* amorphous Si21.6Mg15.7Ba2O60.8: r2SCAN+rVV10 (remark: a learned potential made the glass) density 2.841 g/cm³, Young's modulus 74.4 GPa, mean coordination of the cations 4.47, mean bond length 1.907 Å, formation energy -3.00 eV/atom
* amorphous GeSeS (atomic ratio Ge:Se:S = 49:15:36): r2SCAN+rVV10 (remark: a learned potential made the glass) density 3.984 g/cm³, Young's modulus 32.1 GPa, mean coordination 2.97, mean bond length 2.402 Å, formation energy -0.159 eV/atom